DFT results

Pm-3m MgAg(111) on R-3m Ti5Al2C3(0001) was studied in r²SCAN+rVV10, where its work of separation W_sep equals 2.92 J m⁻², its shortest distance across the interface equals 2.75 Å and its contact potential Vc equals -0.90 eV.